Computed values

r2SCAN gives a (10-13)-oriented hexagonal Th2NiP2 surface (P6_3/mmc, No. 194) (without spin polarization) a work function of 3.3 eV.
r2SCAN predicts that a (201)-oriented orthorhombic ZrFe4Si2 surface (Pnnm, No. 58) has a work function of 4.3 eV.
r2SCAN predicts that a (103)-oriented tetragonal Sc2PtAl surface (P4/mmm, No. 123) has a work function of 3.7 eV.
r2SCAN+rVV10 gives the (110) surface of TiMnOsAl (F-43m) a work function of 4.6 eV.
r2SCAN gives a (0001)-oriented hexagonal Co3Ni surface (P6_3/mmc, No. 194) a work function of 4.9 eV.
r2SCAN gives a (10-10)-oriented hexagonal Fe3Sb surface (P6_3/mmc, No. 194) a work function of 4.5 eV.
r2SCAN gives a (010)-oriented orthorhombic MoMn4C2 surface (Cmcm, No. 63) a work function of 4.2 eV.
r2SCAN+rVV10 predicts that the (101) surface of Ba2Bi (I4/mmm) has a work function of 2.3 eV.
r2SCAN gives a (211)-oriented cubic Nb6BeSn surface (Pm-3, No. 200) a work function of 3.8 eV.
r2SCAN gives the (10-10) surface of FeRu (P63/mmc) a work function of 4.5 eV.
r2SCAN predicts that a (001)-oriented tetragonal CrAs surface (P4/nmm, No. 129) has a work function of 5.1 eV.
r2SCAN gives a (100)-oriented tetragonal Hf3Co4Pd2In3 surface (I4/mmm, No. 139) a work function of 4.3 eV.
r2SCAN predicts that a (130)-oriented orthorhombic CeMnFeB6 surface (Imm2, No. 44) has a work function of 3.8 eV.
r2SCAN+rVV10 gives a (001)-oriented tetragonal Cu3GaTe4 surface (I-42m, No. 121) a work function of 5.4 eV.
r2SCAN gives a (100)-oriented orthorhombic MgCuAs surface (Pnma, No. 62) a work function of 2.6 eV.
r2SCAN predicts that the (20-21) surface of HfTi2 (P6/mmm) has a work function of 3.3 eV.
r2SCAN predicts that a (0001)-oriented rhombohedral NaFe4N4 surface (R-3m, No. 166) has a work function of 2.1 eV.
r2SCAN predicts that the (0001) surface of MnRu3 (P63/mmc) has a work function of 4.8 eV.
r2SCAN gives a (010)-oriented orthorhombic Sc2MnFeRu2 surface (Ama2, No. 40) a work function of 3.6 eV.
r2SCAN gives a (10-17)-oriented rhombohedral Mn5Rh4Pt surface (R-3m, No. 166) a work function of 4.3 eV.
r2SCAN gives the (010) surface of NbV5C3 (C2/m) a work function of 3.5 eV.
r2SCAN gives a (015)-oriented orthorhombic MnCo surface (Imma, No. 74) a work function of 4.0 eV.
r2SCAN predicts that the (112) surface of FePd2Au (I4/mmm) has a work function of 4.8 eV.
r2SCAN gives the (010) surface of Co2Ni2PdAs (Cmcm) a work function of 4.4 eV.
r2SCAN gives a (310)-oriented tetragonal Lu4TiN5 surface (I4/m, No. 87) a work function of 2.2 eV.
PBEsol predicts that the (001) surface of V4AlC4 (I4/m) has a work function of 4.3 eV.
r2SCAN predicts that the (150) surface of Nb3SiC (Cmcm) has a work function of 4.0 eV.
r2SCAN gives the (101) surface of FeRhAl2 (P4/mmm) a work function of 4.2 eV.
r2SCAN gives a (10-12)-oriented hexagonal CrNb2N3 surface (P-62m, No. 189) a work function of 3.8 eV.
PBEsol gives a (100)-oriented cubic NiGa surface (P2_13, No. 198) (without spin polarization) a work function of 4.5 eV.
r2SCAN+rVV10 predicts that a (110)-oriented orthorhombic InSn2Sb surface (Pmmn, No. 59) has a work function of 4.3 eV.
r2SCAN predicts that a (110)-oriented cubic TiFeIrSi surface (F-43m, No. 216) has a work function of 4.5 eV.